Simulation summary

Calculations on a neutral vanadium monovacancy (v_{V}) in V2H (space group I4_1/amd) (24-atom supercell) with GGA-PBEsol yield a mean radial displacement of the defect's first coordination shell (positive outward) of -0.142 Å and a maximum atomic displacement in the host lattice of 0.252 Å.